Computed values

In2Ti4C (I41/amd), (001)-oriented surface, t_film = 12.7 Å
functional: HSE06
electronic DOS in a window of about ±0.2 eV centered on the Fermi energy: 0.669 states/eV per atom

MoTa (P4/nmm), neutral vacancy on the Mo sublattice (V_{Mo}) (14-fold site), calculated in a cell of 32 atoms
functional: PBEsol
electronic DOS in a window of about ±0.4 eV centered on the Fermi energy: 0.791 states/eV per atom

InP (P42/mnm), (001)-oriented surface, t_film = 14.6 Å
functional: PET-MAD-S 1.6 (machine-learned potential)
surface energy per unit area: 0.71 J/m2
observed: InP (F-43m): surface energy = 0.86 J/m² (single crystal, (110) face, indentation bend fracture)

Zn3Co2Hf3 (P31m), neutral vacancy on the Zn sublattice (V_{Zn}), calculated in a cell of 24 atoms
functional: TM
electronic DOS in a window of about ±0.4 eV centered on the Fermi energy: 0.687 states/eV per atom

SrAgAl2Si (Imm2), (010) surface, 4.4 Å film
functional: v2-sregTM
electronic DOS in a window of about ±0.2 eV centered on the Fermi energy: 0.264 states/eV per atom

ε-InSe (P-6m2), Mn substituting for In (site 1 of 2), 1 in 16
functional: PET-OMat-S+D3(BJ) (machine-learned potential)
substitutional energy: 0.87 eV

RuV3Te6 (R-3)
functional: r2SCAN
remark: not the ground state
formation energy per atom: -0.43 eV/atom

In3Se4, neutral In vacancy (6-fold site) in a sheet, 28-atom cell
functional: HISS
electronic DOS in a window of about ±0.4 eV centered on the Fermi energy: 0.059 states/eV per atom

Ga2BaSi2 (Cmcm)
functional: MACE-MPA-0 (machine-learned potential)
remark: without LO-TO splitting
maximum zone-center phonon frequency (no LO-TO splitting): 344 cm-1

Au3Rh2Y3, (10-10)-oriented film, slab thickness of about 12 Å, surface indexed in the ordered cell
functional: BEEF-vdW
electron work function: 3.63 eV

Ir7Mn4Ge6 (Im-3m), substitutional Cu impurity at the Ir site (Cu_{Ir}) (6-fold site), site fraction 1/14
functional: MACE-MPA-0 (machine-learned potential)
remark: not the ground state
substitutional energy: 1.67 eV

Nb2W2Mo3 (C2/m), (100) surface, 14.9 Å film
functional: r2SCAN+SOC
electronic DOS in a window of about ±0.2 eV centered on the Fermi energy: 0.648 states/eV per atom